Simulation summary

According to HSEsol, the (101) surface of Ti4SiBi2 (space group I4/mcm) (11.1 Å film) has a work function φ of 3.8 eV.
According to PBEsol, a (100) slab of Ti2Pd2Ag (space group P4/mbm, No. 127) (film 3.7 angstroms in thickness) has a work function φ of 4.2 eV.
According to r2SCAN, the (110) surface of MgScZr2 (space group P4mm) (6.7 Å film) has a work function φ of 3.5 eV.
At the AM05 level, a (11-20) slab of Ta3MoGa2C2 (space group P3m1, No. 156) (film 7.7 angstroms in thickness) shows a work function φ of 3.6 eV.
At the v2-sregTM level, a (100)-cut slab of Sc2Zn2Sn (around 10 Å in thickness, indices relative to the ordered structure's axes, outermost Sc exchanged for Lu) shows a work function φ of 3.5 eV.
At the LDA level, a (11-20) slab of CaNiO3 (space group R-3c, No. 167) (film 10.6 angstroms in thickness) shows a work function φ of 6.5 eV.
At the r2SCAN+SOC level, the (11-20) surface of Y3AsS2 (space group P-3m1) (7.9 Å film) shows a work function φ of 3.0 eV.
At the HSE12s+SOC level, a (100) film of MgLaY (about 8 Å thick, with Cd for the outermost Mg) shows a work function φ of 3.1 eV.